Calculated properties

compound, space group, case, method, result, observed
Sc3B4S, #187, (10-13) surface, r²SCAN, surface energy 1.79 J/m², -
Ta2As, #58, (1 0 0) surface, r2SCAN+rVV10, surface energy 1.90 J/m², -
Bi2Se3, #12, -, HSE06+D3, computed band gap 0.85 eV, "Bi2Se3 (phase not stated): band gap = 0.3 eV (bulk, approximate)"
CuAl2Si2As5, C2, -, r²SCAN, net magnetic moment 0.00 μB per atom, -